1. W5As4 (I4/m): GGA-PBEsol K0 186 GPa
2. NbZrTe4 (P2/m): r2SCAN+D4 shear modulus 21 GPa, E-modulus 50 GPa
3. Sc3SbAs (P4/nmm): GGA-PBEsol calculated bandgap energy 0.00 eV
4. CrSi2 (I4/mmm), dilute As solute: r²SCAN As solution energy E_sol 0.94 eV, enthalpy of solution of As at saturation 1.35 eV, misfit volume of As 3.4 Å3, ΔH_sol(saturation) − ΔH_sol(elemental reference) 0.41 eV
5. Sb2SiSe4 (P42/m): HSE calculated direct band gap 2.47 eV, calculated energy gap including spin-orbit interaction 2.30 eV
6. V9Sc7O24 (P1): r2SCAN+U (remark: the magnetic order is undecided) total magnetic moment per atom 0.45 μB/atom
7. TiZr2Hf3C4N2 (Pmma): GGA-PBEsol shear modulus 187 GPa, E-modulus 451 GPa
8. Mn4VS5 (I4/m): HSE calculated bandgap energy 2.74 eV
9. Ti3BaO7 (C2/m), (40-1) facet: r²SCAN surface energy 0.72 J/m2
10. ThCoAlH2 (P63/mmc): r²SCAN E_form -0.44 eV per atom
11. Pb4Au3CoY4 (P-43m): r²SCAN E_form -0.69 eV per atom
12. CuBe2GaTe4 (I-4): HSE calculated bandgap energy 1.62 eV
13. LiNbO2 (Cm): r²SCAN shear modulus 74 GPa, E-modulus 186 GPa
14. Al3Ac (Cmcm), (100) facet: r²SCAN vacuum work function 3.49 eV
15. TaRu2 (I4/mmm): r²SCAN E_form -0.11 eV per atom
16. CdBeTe2 (Pna21): r2SCAN+rVV10 E_form -0.47 eV per atom
17. Sn5Cu6Li11NaGe (P3m1): r²SCAN total magnetic moment per atom 0.00 μB/atom
18. In7CdAg8Te8S7At (P1): HSEsol volumetric mass density 5.81 g/cm3, decomposition energy (negative if stable) 55 meV per atom
19. MgGa2Te4 (I-4), (211) surface: r2SCAN+rVV10 surface energy 0.52 J/m2
20. Pd3Ni2 (C2/c): r²SCAN total magnetic moment per atom 0.55 μB/atom
21. Y8Rh5O12H4Se4S4 (P2/m): r2SCAN+D4 K0 94 GPa
22. Cd16CuGe8Si8P31 (P1): r2SCANh calculated bandgap energy 1.17 eV
23. Ga2MoTa3C3 (R3m): r2SCAN+rVV10 E_form -0.51 eV per atom
24. BTe (C2/m): r²SCAN K0 28 GPa